HSE06+SOC run on Na2UF8 [I4/mmm], electrons (remark: The electrons are so heavy that they may hop rather than move in bands, which the calculation assumes) finished: thermoelectric power at 300 K and a carrier density of 1e+18 cm⁻³ = -859 uV/K, thermoelectric power at 300 K and a carrier density of 1e+19 cm⁻³ = -660 uV/K, thermoelectric power at 300 K and a carrier density of 1e+20 cm⁻³ = -462 uV/K, thermoelectric power at 300 K and a carrier density of 1e+21 cm⁻³ = -261 uV/K
r2SCAN+SOC run on Si2(CN2)N2 [Aea2], holes finished: thermoelectric power at 300 K and a carrier density of 1e+18 cm⁻³ = 714 uV/K, thermoelectric power at 300 K and a carrier density of 1e+19 cm⁻³ = 516 uV/K, thermoelectric power at 300 K and a carrier density of 1e+20 cm⁻³ = 322 uV/K, thermoelectric power at 300 K and a carrier density of 1e+21 cm⁻³ = 151 uV/K
r2SCAN+SOC run on AlOCl [Pmmn], electrons finished: thermoelectric power at 300 K and a carrier density of 1e+18 cm⁻³ = -376 uV/K, thermoelectric power at 300 K and a carrier density of 1e+19 cm⁻³ = -188 uV/K, thermoelectric power at 300 K and a carrier density of 1e+20 cm⁻³ = -56 uV/K
HSE06+SOC run on Ag6 S8 Ta1 V1 [P4̄m2, #115], holes finished: thermoelectric power at 300 K and a carrier density of 1e+18 cm⁻³ = 552 uV/K, thermoelectric power at 300 K and a carrier density of 1e+19 cm⁻³ = 360 uV/K, thermoelectric power at 300 K and a carrier density of 1e+20 cm⁻³ = 198 uV/K, thermoelectric power at 300 K and a carrier density of 1e+21 cm⁻³ = 74 uV/K
r2SCAN+SOC run on F6 Ho1 K1 Rb2 [Fm3̄m, #225], holes (remark: The holes are so heavy that they may hop rather than move in bands, which the calculation assumes) finished: thermoelectric power at 300 K and a carrier density of 1e+18 cm⁻³ = 832 uV/K, thermoelectric power at 300 K and a carrier density of 1e+19 cm⁻³ = 633 uV/K, thermoelectric power at 300 K and a carrier density of 1e+20 cm⁻³ = 436 uV/K, thermoelectric power at 300 K and a carrier density of 1e+21 cm⁻³ = 244 uV/K
r2SCAN+SOC run on Ag2MgGeO4 [I-4], holes (remark: The undoped crystal's own electrons and holes change the coefficient by 10 μV/K or more up to 10¹⁸ per cm³ at 600 K and up to 10²⁰ at 900 K, and the second set's often at heavier doping and lower temperature too. Those values, of which some even have their sign reversed, hang on the gap, and on giving electrons and holes the same relaxation time. r2SCAN usually makes a gap too narrow. HSE06 gives these bands a gap of 1.93 eV) finished: thermoelectric power at 300 K and a carrier density of 1e+18 cm⁻³ = 766 uV/K, thermoelectric power at 300 K and a carrier density of 1e+19 cm⁻³ = 567 uV/K, thermoelectric power at 300 K and a carrier density of 1e+20 cm⁻³ = 369 uV/K, thermoelectric power at 300 K and a carrier density of 1e+21 cm⁻³ = 176 uV/K
r2SCAN+SOC run on Ag1 Cs2 S4 Ta1 [Fddd, #70], holes finished: thermoelectric power at 300 K and a carrier density of 1e+18 cm⁻³ = 692 uV/K, thermoelectric power at 300 K and a carrier density of 1e+19 cm⁻³ = 494 uV/K, thermoelectric power at 300 K and a carrier density of 1e+20 cm⁻³ = 297 uV/K, thermoelectric power at 300 K and a carrier density of 1e+21 cm⁻³ = 106 uV/K
r2SCAN+SOC run on Mo1 O3 [Cmcm, #63], free carriers (electrons) finished: thermoelectric power at 300 K and a carrier density of 1e+18 cm⁻³ = -576 uV/K, thermoelectric power at 300 K and a carrier density of 1e+19 cm⁻³ = -383 uV/K, thermoelectric power at 300 K and a carrier density of 1e+20 cm⁻³ = -211 uV/K, thermoelectric power at 300 K and a carrier density of 1e+21 cm⁻³ = -56 uV/K
HSE06+SOC run on Zr2Ni2InBi [I-42d], holes finished: thermoelectric power at 300 K and a carrier density of 1e+18 cm⁻³ = 614 uV/K, thermoelectric power at 300 K and a carrier density of 1e+19 cm⁻³ = 416 uV/K, thermoelectric power at 300 K and a carrier density of 1e+20 cm⁻³ = 222 uV/K, thermoelectric power at 300 K and a carrier density of 1e+21 cm⁻³ = 68 uV/K
r2SCAN+SOC run on Y2Se3 [Fddd], electrons finished: thermoelectric power at 300 K and a carrier density of 1e+18 cm⁻³ = -493 uV/K, thermoelectric power at 300 K and a carrier density of 1e+19 cm⁻³ = -299 uV/K, thermoelectric power at 300 K and a carrier density of 1e+20 cm⁻³ = -130 uV/K, thermoelectric power at 300 K and a carrier density of 1e+21 cm⁻³ = -29 uV/K
HSE06+SOC run on Ca6Si2NF [Fm-3m], electrons finished: thermoelectric power at 300 K and a carrier density of 1e+18 cm⁻³ = -355 uV/K, thermoelectric power at 300 K and a carrier density of 1e+19 cm⁻³ = -172 uV/K, thermoelectric power at 300 K and a carrier density of 1e+20 cm⁻³ = -57 uV/K
HSE06+SOC run on F1 O1 Sc1 [P2₁/c, #14], holes finished: thermoelectric power at 300 K and a carrier density of 1e+18 cm⁻³ = 754 uV/K, thermoelectric power at 300 K and a carrier density of 1e+19 cm⁻³ = 555 uV/K, thermoelectric power at 300 K and a carrier density of 1e+20 cm⁻³ = 358 uV/K, thermoelectric power at 300 K and a carrier density of 1e+21 cm⁻³ = 166 uV/K
HSE06+SOC run on ZnIn2SeS3 [P1], electrons finished: thermoelectric power at 300 K and a carrier density of 1e+18 cm⁻³ = -292 uV/K, thermoelectric power at 300 K and a carrier density of 1e+19 cm⁻³ = -120 uV/K, thermoelectric power at 300 K and a carrier density of 1e+20 cm⁻³ = -32 uV/K
r2SCAN+SOC run on B5 H2 In1 O10 [C2, #5], holes (remark: The holes are so heavy that they may hop rather than move in bands, which the calculation assumes) finished: thermoelectric power at 300 K and a carrier density of 1e+18 cm⁻³ = 789 uV/K, thermoelectric power at 300 K and a carrier density of 1e+19 cm⁻³ = 591 uV/K, thermoelectric power at 300 K and a carrier density of 1e+20 cm⁻³ = 393 uV/K, thermoelectric power at 300 K and a carrier density of 1e+21 cm⁻³ = 195 uV/K
HSE06+SOC run on Ge2 Os1 [C2/m, #12], holes finished: thermoelectric power at 300 K and a carrier density of 1e+18 cm⁻³ = 380 uV/K, thermoelectric power at 300 K and a carrier density of 1e+19 cm⁻³ = 295 uV/K, thermoelectric power at 300 K and a carrier density of 1e+20 cm⁻³ = 134 uV/K, thermoelectric power at 300 K and a carrier density of 1e+21 cm⁻³ = 44 uV/K
HSE06+SOC run on rock-salt LaBi, holes finished: thermoelectric power at 300 K and a carrier density of 1e+18 cm⁻³ = -10 uV/K, thermoelectric power at 300 K and a carrier density of 1e+19 cm⁻³ = -10 uV/K, thermoelectric power at 300 K and a carrier density of 1e+20 cm⁻³ = -9 uV/K, thermoelectric power at 300 K and a carrier density of 1e+21 cm⁻³ = 21 uV/K
r2SCAN+SOC run on Mg4 N12 P6 Te1 [I4̄3m, #217], free carriers (electrons) finished: thermoelectric power at 300 K and a carrier density of 1e+18 cm⁻³ = -407 uV/K, thermoelectric power at 300 K and a carrier density of 1e+19 cm⁻³ = -225 uV/K, thermoelectric power at 300 K and a carrier density of 1e+20 cm⁻³ = -114 uV/K, thermoelectric power at 300 K and a carrier density of 1e+21 cm⁻³ = -41 uV/K
HSE06+SOC run on B1 F4 Ga1 [Pnma, #62], free carriers (electrons) finished: thermoelectric power at 300 K and a carrier density of 1e+18 cm⁻³ = -535 uV/K, thermoelectric power at 300 K and a carrier density of 1e+19 cm⁻³ = -339 uV/K, thermoelectric power at 300 K and a carrier density of 1e+20 cm⁻³ = -156 uV/K, thermoelectric power at 300 K and a carrier density of 1e+21 cm⁻³ = -53 uV/K
r2SCAN+SOC run on Hg2 Mg1 S3 [Imm2, #44], holes (remark: The undoped crystal's own electrons and holes change the coefficient by 10 μV/K or more up to 10¹⁸ per cm³ at 900 K, and the second set's often at heavier doping and lower temperature too. Those values hang on the gap, and on giving electrons and holes the same relaxation time. r2SCAN usually makes a gap too narrow. HSE06 gives these bands a gap of 1.53 eV) finished: thermoelectric power at 300 K and a carrier density of 1e+18 cm⁻³ = 523 uV/K, thermoelectric power at 300 K and a carrier density of 1e+19 cm⁻³ = 328 uV/K, thermoelectric power at 300 K and a carrier density of 1e+20 cm⁻³ = 162 uV/K, thermoelectric power at 300 K and a carrier density of 1e+21 cm⁻³ = 66 uV/K
r2SCAN+SOC run on Ag2 Ge1 Hg1 S3 Se1 [Cm, #8], free carriers (electrons) (remark: The undoped crystal's own electrons and holes change the coefficient by 10 μV/K or more up to 10¹⁸ per cm³ at 600 K and up to 10¹⁹ at 900 K, and the second set's often at heavier doping and lower temperature too. Those values hang on the gap, and on giving electrons and holes the same relaxation time. r2SCAN usually makes a gap too narrow. HSE06 gives these bands a gap of 1.04 eV) finished: thermoelectric power at 300 K and a carrier density of 1e+18 cm⁻³ = -213 uV/K, thermoelectric power at 300 K and a carrier density of 1e+19 cm⁻³ = -75 uV/K, thermoelectric power at 300 K and a carrier density of 1e+20 cm⁻³ = -25 uV/K
HSE06+SOC run on SrCaZnSbAs [Cmc21], electrons finished: thermoelectric power at 300 K and a carrier density of 1e+18 cm⁻³ = -388 uV/K, thermoelectric power at 300 K and a carrier density of 1e+19 cm⁻³ = -199 uV/K, thermoelectric power at 300 K and a carrier density of 1e+20 cm⁻³ = -61 uV/K
HSE06+SOC run on O4 Sb1 Ta1 [Pnna, #52], holes finished: thermoelectric power at 300 K and a carrier density of 1e+18 cm⁻³ = 704 uV/K, thermoelectric power at 300 K and a carrier density of 1e+19 cm⁻³ = 505 uV/K, thermoelectric power at 300 K and a carrier density of 1e+20 cm⁻³ = 306 uV/K, thermoelectric power at 300 K and a carrier density of 1e+21 cm⁻³ = 109 uV/K
r2SCAN+SOC run on Ca4 F5 N1 [Immm, #71], free carriers (electrons) finished: thermoelectric power at 300 K and a carrier density of 1e+18 cm⁻³ = -418 uV/K, thermoelectric power at 300 K and a carrier density of 1e+19 cm⁻³ = -226 uV/K, thermoelectric power at 300 K and a carrier density of 1e+20 cm⁻³ = -76 uV/K
r2SCAN+SOC run on Cu4 Hf1 S4 [I4̄2m, #121], holes finished: thermoelectric power at 300 K and a carrier density of 1e+18 cm⁻³ = 636 uV/K, thermoelectric power at 300 K and a carrier density of 1e+19 cm⁻³ = 440 uV/K, thermoelectric power at 300 K and a carrier density of 1e+20 cm⁻³ = 260 uV/K, thermoelectric power at 300 K and a carrier density of 1e+21 cm⁻³ = 144 uV/K